First-principles data

Compound; Space group; Method; Remark; Hole mass (harmonic mean over directions) [m_e]
AgAu₂ClSe₃Te; Cm, No. 8; GGA-PBEsol; -; 0.556
BaBiK; F4̄3m, No. 216; r²SCAN+D4; doubtful; 1.109
RbGeP; R3m; r²SCAN; -; 0.331
Mg2YSbO6; R-3; r²SCAN; -; 2.022